| Formula | Space group | System | Theory | Remark | Result |
|---|---|---|---|---|---|
| AuCu$_7$ | P$\bar{6}$m2 | - | PBEsol | - | near-Fermi-level density of states (DOS, window half-width ≈ 0.4 eV) 0.320 states/eV per atom; ΔE$_{mix}$ vs. P63/mmc Cu and P63/mmc Au -6.711 meV/atom |
| SbVS$_4$ | P2/m | - | r2SCAN+D3(BJ) | - | avg. interlayer spacing 5.792 Å |
| InSeO3F(100) | P-1 | 8.2 Å film | r2SCAN | doubtful: it includes the strain energy of another functional's geometry | surface energy 0.4 J/m^2 |
| Al$_2$Pt$_3$La | Cmcm | (110) slab, thickness t = 12.7 Å | HSE06 | doubtful: it includes the strain energy of another functional's geometry | surface energy 1.5 J/m^2 |
| NiPdFeMn | P3m1 | (11$\bar{2}$0) slab, thickness t = 6.4 Å | HSE06 | - | calculated bandgap energy 0.0 eV |
| Sc2GaSn3 | I41/amd | - | r2SCAN+D3(BJ) | - | near-Fermi-level density of states (DOS, window half-width ≈ 0.4 eV) 0.440 states/eV per atom |
| AuNaC$_2$ | P4/mmm | (110) slab, thickness t = 13.1 Å | r2SCAN | - | surface energy 0.2 J/m^2 |
| BiMgRb | P4/nmm | neutral Mg vacancy (V$_\text{Mg}$), 24-atom supercell, referenced to the pure elements | r2SCAN | - | energy of formation 2.3 eV |
| Au$_2$Zr$_5$HfN$_2$ | I4/mmm | - | r2SCAN | - | density 10.05 g/cm^3; mean nearest-neighbor separation 2.393 Å; a-axis lattice constant 6.287 Å; unit-cell edge length c 8.835 Å; average bond length from Hf to its 2 closest atoms 2.177 Å; average bond length from Zr to its 2 closest atoms 2.226 Å |
| IrPtSi | F-43m | (110) surface, 6.0 Å film | HISS+SOC | - | calculated bandgap energy 0.0 eV |
| Sr$_2$NH | R$\bar{3}$m | (10$\bar{1}$0) slab, thickness t = 6.5 Å | r2SCAN | - | separation of the film's two opposite outermost atomic planes 5.904 Å; separation of the closest pair of atoms 2.209 Å |
| Rh$_2$Ca$_2$Sb | C2/c | - | r2SCAN | - | a-axis lattice constant 9.953 Å; b 5.697 Å; unit-cell edge length c 7.929 Å; density 6.179 g/cm^3; mean nearest-neighbor separation 2.792 Å; conventional unit cell angle β 102.9 deg |
| Fe4Co3 | I4/mmm | neutral Co vacancy (site 1 of 2), 35-atom cell | PBEsol | - | average outward breathing displacement of the defect's nearest neighbours -0.089 Å; largest atomic shift in the host crystal 0.089 Å |
| Ga$_2$IrSc | Cmcm | (110) slab, thickness t = 3.8 Å | r2SCAN | - | surface energy 1.7 J/m^2 |
| Al$_2$Ti$_6$PN | C2/m | - | SevenNet-0 (machine-learned potential) | - | volume 16 A^3/atom |
| FeBa$_3$Sb$_2$O$_6$ | P$\bar{3}$m1 | - | PBEsol | not the ground state | volume 17 A^3/atom |